DFT results

Formula  Symmetry  Case  Method  Remark  Result  lab value
Pt3CoGeSi3  Pm  under biaxial strain of -1% in the (010) plane  PBE  -  D(E) averaged from about 0.2 eV below to about 0.2 eV above E_F 0.290 states/eV per atom; total energy per atom referenced to zero strain 2.265 meV atom⁻¹; average in-plane stress (tensile positive) -2.291 GPa  -
HfTiN2  P4/mmm  -  PBEsol  -  formation energy per atom -1.94 eV per atom  -
wurtzite ZnSe  P6_3mc  -  PBE  -  formation energy per atom -0.70 eV per atom  ZnSe (F-43m): formation enthalpy -38 kcal/mol (298 K)
PdPtFe2  P4/mmm  under biaxial strain of -2% in the (100) plane  PBEsol  -  c-axis length 3.620 Å; density 13.14 g/cm3; nearest-neighbor distance averaged over all atoms 2.594 Å; shortest center-to-vertex distance in the Pt coordination polyhedron 2.594 Å; largest Pt–ligand distance in the first coordination shell 2.686 Å; (100) out-of-plane strain 2.284 %  -
Pt2GeSi  Pmc2_1  under biaxial strain of -1% in the (001) plane  PBEsol  -  unit-cell parameter a 3.615 Å; b-axis length 5.970 Å; c-axis length 5.725 Å; density 13.19 g/cm3; nearest-neighbor distance averaged over all atoms 2.440 Å; shortest center-to-vertex distance in the Si coordination polyhedron 2.410 Å  -
Ru2WTi  P4/mmm  -  PBEsol  -  D(E) averaged from about 0.2 eV below to about 0.2 eV above E_F 0.737 states/eV per atom; mean Fermi velocity ⟨v_F⟩ 4.369 10⁵ m/s  -
Mo4Se5S3  Cm  ε_[010] = +0.5%, uniaxial  GFN1-xTB (tight binding)  doubtful  effective mass of electrons 0.92 m_0  -
Hf2SrSnO6  Amm2  -  r²SCAN  -  calculated lowest direct bandgap 3.817 eV  -
Hg2ZnTe3  C2  +1% biaxial strain in the (001) plane  RPBE+D3  -  effective mass of electrons 0.25 m_0  -
Zr3HfO8  Pm  -  PBEsol  -  average Zr-site bond length (5 nearest neighbors) 2.037 Å  -
Zn4Se3Te  Cm  -  PBE  -  average volume per atom 25.3 Å3/atom  -
Sn4SiGe3  P3m1  +1.5% biaxial strain in the (0001) plane  GFN1-xTB (tight binding)  -  total energy per atom referenced to zero strain 3.759 meV atom⁻¹; average in-plane stress (tensile positive) 1.343 GPa  -